First-principles data

Boltzmann equation in PET-MAD, on a structure that the potential relaxed and DFT didn't predicts that orthorhombic CsNaGa2Sb7As [#31] (temperature: 300) has a mean lattice thermal conductivity κL at 300 K (BTE, machine learning potential) of 0.74 W/(m K), a κL along the highest-κL direction (BTE, MLIP, 300 K) of 1.54 W/(m K), a smallest eigenvalue of κ_lat (ML potential, phonon BTE, T = 300 K) of 0.33 W/(m K), a κL anisotropy (max/min) at 300 K from the phonon BTE with an ML potential of 4.68, an isotopically pure mean κL at 300 K (MLIP, BTE) of 0.74 W/(m K) and a mean ratio of phonon linewidth to phonon frequency at 300 K from the Boltzmann equation with MLIP force constants of 2.43 %. Boltzmann equation in PET-OMat, on a structure that the potential relaxed and DFT didn't predicts that rhombohedral NaNdTe2 [#166] (temperature: 300) has a relative coherence contribution to the lattice thermal conductivity at 300 K (BTE, machine-learned potential) of 6.70 %, a τ_4ph⁻¹/τ_tot⁻¹ for heat-carrying phonons at T = 300 K (machine-learned potential, Boltzmann equation) of 16.3 %, a mean free path above which phonons carry half of the heat at 300 K (Boltzmann transport, machine-learned potential) of 11.7 nm, an a-axis lattice thermal conductivity at 300 K (BTE, machine-learned potential) of 1.66 W/(m K), a κph,b (300 K, MLIP + BTE) of 1.66 W/(m K) and a c-axis lattice thermal conductivity at 300 K from the Boltzmann transport equation with a machine-learned potential of 0.76 W/(m K). Boltzmann equation in r2SCAN+rVV10 predicts that cubic Ra2AuAs [#225] (temperature: 300) has an average lattice thermal conductivity at 300 K (r2SCAN+rVV10) of 1.12 W/(m K), a 300 K lattice thermal conductivity (LTC) in the lowest-κ direction from r2SCAN Boltzmann transport calculations of 1.12 W/(m K), a ratio of κL in the most conductive direction to that in the least conductive at 300 K (Boltzmann transport, r²SCAN) of 1.00, a mean phonon Γ/ω at 300 K (r2SCAN BTE) of 2.35 % and a fraction of the phonon thermal conductivity carried by interband tunneling at 300 K (r2SCAN BTE) of 5.22 %. Boltzmann equation in PET-MAD, on a structure that the potential relaxed and DFT didn't predicts that monoclinic ZnV2O6 [#12] (temperature: 300) has a mean ratio of phonon linewidth to phonon frequency at 300 K from the Boltzmann equation with MLIP force constants of 13.72 %. r2SCANh gives hexagonal Cs2Ge4O9 [#176] a computed Eg of 4.5 eV. phonons at Γ and the response to a field (r2SCAN) gives orthorhombic TaCu3Po4 [#42] an AMSET input static dielectric constant ε0 of 11.9 and a ħω_po of 12 meV. r2SCAN gives a (112)-oriented surface of tetragonal LiGe [#123] an E_surf of 0.6 J m-2. r2SCAN+U gives pyrochlore Lu2V2O7 a computed minimum direct band gap of 0.87 eV. r2SCAN, with independent particles gives rhombohedral Cu2SnS2Cl2 [#166] an imaginary part of the film's refractive index at 193 nm of 1.10 and a film refractive index at 193 nm of 1.97. r2SCAN+rVV10 predicts that Al4SnSb2Te [I-4] has a bulk modulus of 53 GPa. PBEsol predicts that rhombohedral La3Mg2N4 [#166] has a mean atomic volume of 16 A^3/atom. PBEsol predicts that a (2-1-13)-oriented surface of rhombohedral Pt4ZnSi3 [#146] has an E_surf of 1.2 J m-2. Boltzmann equation in r2SCAN predicts that rhombohedral LaAlO3 [R-3c] (temperature: 600) has a r²SCAN-calculated mean κph at 600 K of 5.5 W/(m K), a 600 K lattice thermal conductivity (LTC) in the lowest-κ direction from r2SCAN Boltzmann transport calculations of 5.23 W/(m K), a ratio of κL in the most conductive direction to that in the least conductive at 600 K (Boltzmann transport, r²SCAN) of 1.17, a mean phonon Γ/ω at 600 K (r2SCAN BTE) of 4.60 % and a fraction of the phonon thermal conductivity carried by interband tunneling at 600 K (r2SCAN BTE) of 18.00 %. B3LYP predicts that monoclinic NaAl(CN2)2 [#12] has a computed Eg of 5.3 eV. r2SCAN+U gives rhombohedral MgMnAl2O6 [#146] a mean atomic volume of 9 A^3/atom. phonons at Γ and the response to a field (r2SCAN+rVV10) predicts that rhombohedral Rb2Na2Sn2Sb2BrCl [#160] has an AMSET input static dielectric constant ε0 of 10.2 and a ħω_po of 19 meV.